Relaxed structures from a DFT study of a Ga vacancy near the interface of pseudomorphic Al0.25Ga0.75N on GaN(0001)

They can include metastable forms and reference structures, such as a clean host or a free molecule. Learned potentials proposed many of the starting structures, and made any amorphous part.

A periodic cell (Al40Ga279N320, charge -3), relaxed in HSE06:
639
Lattice="12.7344 11.0283 0 -12.7344 11.0283 0 0 0 25.7721" pbc="T T T"
N -0.006 1.837 0.721
N -4.784 4.593 0.721
N -1.604 4.595 0.718
N 1.553 4.613 0.728
N 4.812 4.613 0.728
N -6.367 7.345 0.675
N -3.187 7.355 0.717
N -0.008 7.362 0.672
N 3.182 7.359 0.717
N 6.373 7.362 0.672
N -11.148 10.093 0.718
N -7.956 10.093 0.718
N -4.772 10.106 0.719
N -1.596 10.112 0.72
N 1.593 10.112 0.719
N 4.772 10.112 0.719
N 7.961 10.112 0.72
N 11.137 10.106 0.719
N -9.552 12.813 0.7
N -6.364 12.865 0.721
N -3.181 12.865 0.676
N 0 12.87 0.72
N 3.182 12.868 0.675
N 6.364 12.87 0.72
N 9.546 12.865 0.676
N -4.766 15.623 0.718
N -1.586 15.621 0.721
N 1.59 15.621 0.719
N 4.775 15.621 0.719
N -3.183 18.383 0.717
N -0.003 18.374 0.675
N 3.182 18.378 0.718
Ga 3.182 3.669 1.208
Ga -3.185 3.671 1.333
Ga 0 3.68 1.339
Ga -4.779 6.435 1.334
Ga -1.585 6.435 1.328
Ga 1.583 6.431 1.323
Ga 4.781 6.431 1.323
Ga -9.552 9.192 1.342
Ga -6.367 9.182 1.331
Ga -3.185 9.19 1.346
Ga -0.002 9.184 1.332
Ga 3.182 9.184 1.343
Ga 6.366 9.184 1.332
Ga 9.549 9.189 1.346
Ga -11.14 11.942 1.332
Ga -7.964 11.942 1.332
Ga 1.596 11.949 1.336
Ga 4.769 11.949 1.336
Ga -4.775 11.951 1.331
Ga -1.599 11.951 1.336
Ga 7.963 11.951 1.336
Ga 11.14 11.951 1.331
Ga -6.37 14.709 1.339
Ga -3.185 14.699 1.333
Ga 3.182 14.699 1.337
Ga -4.784 17.463 1.328
Ga -1.591 17.463 1.334
Ga 1.586 17.465 1.335
Ga 4.779 17.465 1.335
Ga -0.002 20.21 1.331
Ga 0 14.704 1.35
Ga 6.365 14.704 1.35
N -3.188 3.673 3.298
N -0.009 3.672 3.307
N 3.182 3.672 3.253
N -4.778 6.433 3.298
N -1.592 6.435 3.296
N 1.588 6.442 3.297
N 4.777 6.442 3.297
N -9.552 9.187 3.304
N -6.366 9.184 3.297
N -3.184 9.189 3.305
N -0.002 9.191 3.297
N 3.182 9.195 3.304
N 6.367 9.191 3.297
N 9.548 9.189 3.305
N -11.149 11.941 3.302
N -7.955 11.941 3.302
N -4.77 11.945 3.297
N -1.593 11.949 3.299
N 7.958 11.949 3.299
N 11.135 11.945 3.297
N 1.593 11.95 3.299
N 4.772 11.95 3.299
N -6.361 14.701 3.307
N -3.181 14.702 3.298
N 0.001 14.704 3.307
N 3.182 14.702 3.299
N 6.364 14.704 3.307
N -4.777 17.463 3.296
N -1.591 17.461 3.298
N 1.589 17.461 3.298
N 4.776 17.461 3.298
N -0.003 20.212 3.297
Ga -0.002 1.837 3.923
Ga -4.775 4.595 3.929
Ga -1.592 4.595 3.924
Ga 1.602 4.589 3.894
Ga 4.763 4.589 3.894
Ga -6.367 7.352 3.932
Ga -3.183 7.35 3.926
Ga 0.001 7.351 3.927
Ga 3.182 7.351 3.921
Ga 6.364 7.351 3.927
Ga -11.145 10.109 3.926
Ga -7.959 10.109 3.926
Ga -4.777 10.109 3.926
Ga -1.592 10.109 3.927
Ga 1.59 10.109 3.926
Ga 4.775 10.109 3.926
Ga 7.956 10.109 3.927
Ga 11.142 10.109 3.926
Ga -9.552 12.877 3.9
Ga -6.368 12.865 3.923
Ga -3.185 12.866 3.93
Ga -0.001 12.865 3.93
Ga 3.182 12.866 3.934
Ga 6.366 12.865 3.93
Ga 9.55 12.866 3.93
Ga -4.778 15.623 3.924
Ga -1.595 15.623 3.929
Ga 1.592 15.624 3.931
Ga 4.773 15.624 3.931
Ga -3.187 18.378 3.926
Ga -0.002 18.38 3.932
Ga 3.182 18.38 3.928
N -0.004 1.836 5.887
N -4.778 4.595 5.89
N -1.596 4.596 5.887
N 1.591 4.595 5.872
N 4.774 4.595 5.872
N -6.369 7.35 5.891
N -3.186 7.352 5.888
N -0.003 7.354 5.889
N 3.182 7.355 5.886
N 6.368 7.354 5.889
N -11.144 10.106 5.888
N -7.96 10.106 5.888
N -4.776 10.108 5.888
N -1.593 10.11 5.889
N 1.59 10.111 5.888
N 4.775 10.111 5.888
N 7.958 10.11 5.889
N 11.141 10.108 5.888
N -9.552 12.866 5.875
N -6.366 12.864 5.887
N -3.183 12.866 5.891
N -0.001 12.866 5.891
N 3.182 12.867 5.893
N 6.365 12.866 5.891
N 9.548 12.866 5.891
N -4.774 15.624 5.887
N -1.592 15.623 5.89
N 1.591 15.623 5.891
N 4.773 15.623 5.891
N -3.184 18.38 5.888
N -0.001 18.379 5.891
N 3.182 18.378 5.889
Ga -3.184 3.677 6.52
Ga 0.002 3.678 6.509
Ga 3.182 3.676 6.503
Ga -4.776 6.433 6.522
Ga -1.593 6.433 6.519
Ga 1.591 6.429 6.509
Ga 4.773 6.429 6.509
Ga -9.552 9.19 6.52
Ga -6.368 9.191 6.52
Ga -3.185 9.19 6.52
Ga -0.001 9.19 6.52
Ga 3.182 9.189 6.519
Ga 6.366 9.19 6.52
Ga 9.55 9.19 6.52
Ga -11.141 11.949 6.51
Ga -7.963 11.949 6.51
Ga -4.778 11.947 6.519
Ga -1.593 11.947 6.522
Ga 1.59 11.947 6.523
Ga 4.775 11.947 6.523
Ga 7.958 11.947 6.522
Ga 11.142 11.947 6.519
Ga -6.372 14.706 6.509
Ga -3.186 14.705 6.52
Ga -0.001 14.704 6.524
Ga 3.182 14.705 6.525
Ga 6.366 14.704 6.524
Ga -4.777 17.461 6.519
Ga -1.594 17.461 6.522
Ga 1.591 17.461 6.523
Ga 4.774 17.461 6.523
Ga -0.001 20.219 6.52
N -3.186 3.676 8.478
N -0.002 3.677 8.473
N 3.182 3.676 8.466
N -4.777 6.433 8.479
N -1.594 6.434 8.476
N 1.59 6.433 8.47
N 4.774 6.433 8.47
N -9.552 9.189 8.48
N -6.368 9.189 8.478
N -3.184 9.19 8.48
N -0.001 9.192 8.477
N 3.182 9.192 8.479
N 6.366 9.192 8.477
N 9.549 9.19 8.48
N -11.144 11.946 8.471
N -7.96 11.946 8.471
N -4.775 11.946 8.477
N -1.592 11.947 8.479
N 1.591 11.948 8.48
N 4.774 11.948 8.48
N 7.957 11.947 8.479
N 11.14 11.946 8.477
N -6.368 14.705 8.473
N -3.184 14.705 8.478
N -0.001 14.705 8.483
N 3.182 14.705 8.482
N 6.366 14.705 8.483
N -4.776 17.462 8.476
N -1.593 17.461 8.479
N 1.591 17.461 8.48
N 4.774 17.461 8.48
N -0.002 20.218 8.478
Ga 0 1.837 9.108
Ga -4.775 4.596 9.117
Ga -1.593 4.596 9.111
Ga 1.593 4.595 9.105
Ga 4.772 4.595 9.105
Ga 3.182 7.349 9.108
Ga -6.368 7.353 9.114
Ga -3.184 7.351 9.115
Ga 0 7.351 9.108
Ga 6.365 7.351 9.108
Ga -11.145 10.111 9.111
Ga -7.959 10.111 9.111
Ga -4.777 10.11 9.114
Ga -1.592 10.11 9.116
Ga 1.59 10.11 9.115
Ga 4.775 10.11 9.115
Ga 7.956 10.11 9.116
Ga 11.142 10.11 9.114
Ga -9.552 12.867 9.103
Ga -6.37 12.866 9.108
Ga -3.185 12.866 9.112
Ga -0.001 12.865 9.117
Ga 3.182 12.866 9.116
Ga 6.366 12.865 9.117
Ga 9.55 12.866 9.112
Ga -4.777 15.624 9.111
Ga -1.595 15.624 9.117
Ga 1.592 15.625 9.119
Ga 4.773 15.624 9.119
Ga -3.185 18.379 9.115
Ga -0.002 18.381 9.114
Ga 3.182 18.38 9.117
N -0.002 1.835 11.064
N -4.775 4.597 11.073
N -1.596 4.597 11.066
N 1.593 4.597 11.06
N 4.772 4.597 11.06
N -6.368 7.352 11.067
N -3.185 7.35 11.071
N -0.002 7.353 11.061
N 3.182 7.351 11.063
N 6.366 7.353 11.061
N -11.147 10.11 11.067
N -7.957 10.11 11.067
N -4.778 10.11 11.07
N -1.591 10.111 11.071
N 1.588 10.112 11.07
N 4.777 10.112 11.07
N 7.955 10.111 11.071
N 11.143 10.11 11.07
N -9.552 12.866 11.055
N -6.368 12.863 11.064
N -3.184 12.867 11.065
N -0.001 12.864 11.073
N 3.182 12.867 11.069
N 6.366 12.864 11.073
N 9.549 12.867 11.065
N -4.773 15.625 11.066
N -1.595 15.625 11.073
N 1.593 15.625 11.075
N 4.772 15.625 11.075
N -3.184 18.378 11.071
N -0.001 18.38 11.067
N 3.182 18.377 11.072
Ga -3.184 3.674 11.712
Ga 0 3.677 11.694
Ga 3.182 3.674 11.704
Ga -4.778 6.435 11.715
Ga -1.59 6.434 11.71
Ga 1.589 6.433 11.707
Ga 4.776 6.433 11.707
Ga -9.552 9.192 11.699
Ga -6.369 9.189 11.713
Ga -3.185 9.19 11.703
Ga -0.001 9.187 11.712
Ga 3.182 9.189 11.698
Ga 6.366 9.187 11.712
Ga 9.55 9.19 11.703
Ga -11.141 11.95 11.706
Ga -7.963 11.95 11.706
Ga -4.775 11.949 11.71
Ga -1.596 11.948 11.714
Ga 1.592 11.948 11.715
Ga 4.772 11.948 11.715
Ga 7.96 11.948 11.714
Ga 11.14 11.949 11.71
Ga -6.37 14.705 11.694
Ga -3.186 14.703 11.712
Ga -0.002 14.705 11.704
Ga 3.182 14.703 11.716
Ga 6.367 14.705 11.704
Ga -4.779 17.463 11.71
Ga -1.592 17.463 11.715
Ga 1.589 17.464 11.716
Ga 4.776 17.464 11.716
Ga -0.001 20.217 11.713
N -0.002 3.677 13.635
N -9.552 9.19 13.642
N -3.184 9.19 13.647
N 3.182 9.192 13.641
N 9.549 9.19 13.647
N -6.368 14.706 13.635
N -0.001 14.706 13.649
N 6.366 14.706 13.649
N -3.185 3.641 13.668
N 3.182 3.642 13.655
N -4.806 6.451 13.672
N -1.563 6.452 13.665
N 1.56 6.452 13.659
N 4.805 6.451 13.659
N -6.368 9.156 13.668
N -0.001 9.156 13.668
N 6.366 9.156 13.668
N -11.114 11.965 13.66
N -7.99 11.965 13.66
N -4.744 11.964 13.665
N -1.622 11.965 13.671
N 1.621 11.966 13.672
N 4.744 11.966 13.672
N 7.987 11.965 13.671
N 11.109 11.964 13.665
N -3.184 14.67 13.668
N 3.182 14.671 13.674
N -4.806 17.48 13.665
N -1.563 17.48 13.672
N 1.56 17.48 13.673
N 4.804 17.48 13.673
N -0.002 20.184 13.668
Ga -0.001 1.842 14.286
Ga -4.776 4.595 14.296
Ga -1.588 4.595 14.291
Ga 1.591 4.593 14.29
Ga 4.773 4.593 14.29
Al -6.367 7.355 14.281
Ga -3.182 7.354 14.296
Al 0 7.351 14.276
Ga 3.182 7.353 14.289
Al 6.364 7.351 14.276
Ga -11.142 10.111 14.292
Ga -7.963 10.111 14.292
Ga -4.775 10.11 14.295
Ga -1.594 10.108 14.295
Ga 1.593 10.107 14.293
Ga 4.772 10.107 14.293
Ga 7.959 10.108 14.295
Ga 11.14 10.11 14.295
Al -9.552 12.87 14.273
Ga -6.369 12.87 14.286
Al -3.186 12.867 14.279
Ga -0.002 12.869 14.295
Al 3.182 12.867 14.281
Ga 6.367 12.869 14.295
Al 9.551 12.867 14.279
Ga -4.781 15.623 14.291
Ga -1.594 15.623 14.296
Ga 1.588 15.625 14.296
Ga 4.777 15.625 14.296
Ga -3.188 18.382 14.296
Al -0.002 18.383 14.281
Ga 3.182 18.387 14.297
N -0.005 1.873 16.227
N -4.807 4.579 16.246
N -1.564 4.579 16.237
N 1.56 4.578 16.229
N 4.804 4.578 16.229
N -6.367 7.354 16.172
N -3.183 7.387 16.246
N -0.003 7.353 16.162
N 3.182 7.391 16.229
N 6.367 7.353 16.162
N -11.113 10.091 16.237
N -7.991 10.091 16.237
N -4.746 10.092 16.244
N -1.623 10.093 16.245
N 1.621 10.093 16.243
N 4.744 10.093 16.243
N 7.987 10.093 16.245
N 11.11 10.092 16.244
N -9.552 12.868 16.154
N -6.364 12.902 16.227
N -3.184 12.867 16.168
N -0.001 12.903 16.247
N 3.182 12.868 16.172
N 6.365 12.903 16.246
N 9.549 12.867 16.168
N -4.806 15.608 16.237
N -1.563 15.607 16.246
N 1.56 15.608 16.248
N 4.805 15.608 16.248
N -3.187 18.415 16.246
N -0.002 18.382 16.172
N 3.182 18.419 16.248
Ga -3.178 3.669 16.86
Al 0.004 3.676 16.85
Ga 3.182 3.669 16.875
Ga -4.781 6.44 16.858
Ga -1.578 6.435 16.862
Ga 1.587 6.433 16.86
Ga 4.777 6.433 16.86
Al -9.552 9.2 16.858
Ga -6.372 9.188 16.862
Al -3.185 9.191 16.854
Ga 0 9.176 16.858
Al 3.182 9.185 16.851
Ga 6.364 9.176 16.858
Al 9.55 9.19 16.854
Ga 1.597 11.949 16.857
Ga 4.767 11.949 16.857
Ga -11.136 11.959 16.852
Ga -7.968 11.959 16.852
Ga -4.774 11.955 16.859
Ga -1.603 11.952 16.857
Ga 7.968 11.952 16.857
Ga 11.139 11.955 16.859
Al -6.374 14.704 16.85
Ga -3.191 14.697 16.86
Al -0.003 14.706 16.852
Ga 3.182 14.697 16.857
Al 6.368 14.706 16.852
Ga -4.791 17.463 16.862
Ga -1.588 17.468 16.859
Ga 1.583 17.471 16.859
Ga 4.782 17.471 16.859
Ga 0.002 20.216 16.862
N -0.009 3.667 18.717
N -9.552 9.199 18.743
N -3.182 9.188 18.741
N 3.182 9.199 18.736
N 9.547 9.188 18.741
N -6.361 14.695 18.717
N 0.001 14.707 18.74
N 6.364 14.707 18.74
N -3.187 3.639 18.807
N 3.182 3.637 18.797
N -1.556 6.449 18.81
N -4.807 6.452 18.809
N 1.563 6.463 18.786
N 4.801 6.463 18.786
N -6.368 9.154 18.81
N -0.001 9.155 18.806
N 6.365 9.155 18.806
N -11.126 11.966 18.78
N -7.978 11.966 18.779
N -4.738 11.963 18.806
N -1.623 11.967 18.809
N 1.623 11.969 18.809
N 4.741 11.969 18.809
N 7.987 11.967 18.808
N 11.103 11.963 18.806
N -3.183 14.667 18.808
N 3.182 14.67 18.81
N -4.814 17.477 18.81
N -1.562 17.48 18.81
N 1.559 17.484 18.811
N 4.806 17.484 18.811
N -0.001 20.182 18.81
Ga 0.008 1.855 19.421
Ga -4.778 4.591 19.419
Ga -1.563 4.581 19.433
Al 0.015 7.341 19.428
Ga 3.182 7.348 19.42
Al 6.35 7.341 19.428
Al -6.365 7.358 19.418
Ga -3.175 7.357 19.422
Ga -11.133 10.132 19.44
Ga -7.971 10.132 19.44
Ga -4.77 10.107 19.42
Ga -1.597 10.103 19.42
Ga 1.599 10.1 19.418
Ga 4.765 10.1 19.418
Ga 7.961 10.103 19.42
Ga 11.135 10.107 19.42
Ga -6.378 12.883 19.421
Al -3.187 12.867 19.418
Ga -0.001 12.875 19.418
Al 3.182 12.867 19.415
Ga 6.366 12.875 19.418
Al 9.552 12.867 19.417
Ga -4.806 15.61 19.433
Ga -1.592 15.619 19.419
Ga 1.583 15.624 19.418
Ga 4.782 15.624 19.418
Ga -3.195 18.385 19.422
Al -0.004 18.386 19.419
Ga 3.182 18.405 19.422
Ga 1.598 4.58 19.486
Ga 4.767 4.58 19.486
Al -9.552 12.87 19.455
N -9.552 12.65 21.229
N 1.359 4.683 21.315
N 5.006 4.683 21.315
N -6.36 7.34 21.305
N -0.018 7.398 21.307
N 6.383 7.398 21.307
N -3.176 12.864 21.305
N 3.182 12.873 21.304
N 9.541 12.864 21.305
N -0.01 18.368 21.305
N -0.017 1.871 21.371
N -4.826 4.574 21.373
N -1.617 4.569 21.381
N -3.184 7.389 21.376
N 3.182 7.406 21.367
N -11.14 10.058 21.384
N -7.964 10.058 21.384
N -4.735 10.087 21.375
N -1.628 10.104 21.375
N 1.625 10.103 21.375
N 4.74 10.103 21.375
N 7.992 10.104 21.375
N 11.1 10.087 21.375
N -6.352 12.899 21.371
N 0.003 12.907 21.375
N 6.362 12.907 21.375
N -4.753 15.597 21.381
N -1.543 15.602 21.374
N 1.563 15.607 21.374
N 4.802 15.607 21.374
N -3.185 18.418 21.376
N 3.182 18.416 21.377
Ga -3.2 3.665 21.98
Al 0.012 3.694 21.966
Ga -4.777 6.434 21.975
Ga -1.564 6.428 21.965
Ga 1.59 6.397 21.959
Ga 4.774 6.397 21.959
Al -9.552 9.21 21.971
Ga -6.364 9.178 21.977
Al -3.181 9.19 21.977
Ga -0.003 9.188 21.978
Al 3.182 9.181 21.975
Ga 6.367 9.188 21.978
Al 9.545 9.19 21.977
Ga -11.1 11.994 21.97
Ga -8.004 11.994 21.97
Ga -4.778 11.956 21.974
Ga -1.603 11.955 21.977
Ga 1.6 11.952 21.977
Ga 4.765 11.952 21.977
Ga 7.967 11.955 21.977
Ga 11.143 11.956 21.974
Al -6.382 14.723 21.966
Ga -3.17 14.693 21.98
Al 0.005 14.706 21.978
Ga 3.182 14.699 21.977
Al 6.359 14.706 21.978
Ga -4.805 17.456 21.965
Ga -1.593 17.462 21.975
Ga 1.582 17.473 21.975
Ga 4.783 17.473 21.975
Ga -0.006 20.206 21.977
N -3.197 3.634 23.942
N -0.021 3.673 23.874
N -4.81 6.449 23.936
N -1.56 6.454 23.934
N 1.552 6.469 23.933
N 4.812 6.469 23.933
N -6.36 9.142 23.94
N -9.552 9.188 23.873
N -3.181 9.19 23.874
N -0.003 9.161 23.94
N 3.182 9.198 23.873
N 6.368 9.161 23.94
N 9.546 9.19 23.874
N -11.12 11.957 23.943
N -7.984 11.957 23.943
N -4.736 11.964 23.938
N -1.624 11.97 23.938
N 1.626 11.972 23.937
N 4.739 11.972 23.937
N 7.988 11.97 23.938
N 11.101 11.964 23.938
N -6.349 14.701 23.874
N -3.172 14.662 23.942
N 0.004 14.705 23.874
N 3.182 14.666 23.936
N 6.361 14.705 23.874
N -4.81 17.482 23.934
N -1.56 17.478 23.936
N 1.556 17.481 23.936
N 4.809 17.481 23.936
N -0.01 20.171 23.94
N 3.182 3.629 24.199
Ga 0.01 1.85 24.523
Ga -4.781 4.591 24.534
Ga -1.582 4.589 24.525
Ga 1.619 4.575 24.472
Ga 4.746 4.575 24.472
Al 0.007 7.348 24.533
Ga 3.182 7.341 24.517
Al 6.357 7.348 24.533
Al -6.365 7.352 24.542
Ga -3.178 7.354 24.527
Ga -11.143 10.116 24.523
Ga -7.961 10.116 24.523
Ga -4.772 10.109 24.529
Ga -1.596 10.108 24.533
Ga 1.597 10.104 24.531
Ga 4.768 10.104 24.531
Ga 7.961 10.108 24.533
Ga 11.137 10.109 24.529
Al -9.552 12.89 24.527
Ga -6.379 12.878 24.523
Al -3.187 12.866 24.542
Ga 0 12.871 24.533
Al 3.182 12.867 24.543
Ga 6.365 12.871 24.533
Al 9.552 12.866 24.542
Ga -4.788 15.617 24.525
Ga -1.589 15.619 24.534
Ga 1.587 15.624 24.533
Ga 4.778 15.624 24.533
Ga -3.192 18.382 24.527
Al -0.005 18.38 24.542
Ga 3.182 18.393 24.529
